Simulation summary

| compound | space group | system | theory | remark | result |
|---|---|---|---|---|---|
| cubic Ta | Im-3m | isolated [100] nanowire with a diameter of 1.52 nm, made, 33 atoms per period | DFT (r2SCAN) | this method missed its lab check on elements' work functions | work function 4.08 eV |
| atomic phosphorus adsorbed as a layer on Si-terminated tetragonal MoSi2(112) | - | surface cell area 1.24 nm² | rev-vdW-DF2 | the surface itself rearranges | work function (7.3 per nm²) 5.24 eV; mean Bader charge per adsorbate (7.3 per nm²) -0.98 e |
| hexagonal Co | P6_3/mmc | isolated [2-1-10] nanowire with a diameter of 0.98 nm, made, 18 atoms per period | RPBE on rescaled PBEsol geometries | this method missed its lab check on elements' work functions | work function 4.34 eV |
| overlayer of NO on Si-terminated C54-phase TiSi2(111) | - | surface cell area 1.36 nm² | rev-vdW-DF2 | at best metastable in rev-vdW-DF2; lies above a mixture of thinner and denser layers in rev-vdW-DF2 | work function (5.9 per nm²) 5.15 eV; mean Bader charge per adsorbate (5.9 per nm²) -2.03 e |
| TiN | Fm-3m | free-standing 1.1 nm thick (111) film, 9 atomic layers, both faces Ti-terminated | DFT (r2SCAN) | this method missed its lab check on elements' work functions; magnetic here, unlike the bulk, perhaps spuriously | work function 4.50 eV |
| clean Mo(100) surface after uptake of 20.2 Cl atoms/nm² | - | 0.79 nm² surface cell | RPBE//r2SCAN+rVV10 | a rebuilt layer, which a real surface needn't reach; its electronic state is in doubt; r2SCAN+rVV10 missed its lab check on level shifts; r2SCAN+rVV10's magnetism here may be an artefact | work function 5.09 eV; change in work function from the unmodified surface 1.18 eV |
| one Ti atom on free-standing graphene with a divacancy | - | where it lands, in a periodic sheet of 70 atoms | r2SCAN+rVV10 | - | work function (on the atom's side) 3.89 eV |
| cubic Mo3Al | Pm-3n | suspended (111)-oriented film, 0.75 nm in thickness,, 11 atomic layers, symmetric Al termination | PBEsol on rescaled r2SCAN geometries | this method missed its lab check on elements' work functions | work function 4.23 eV |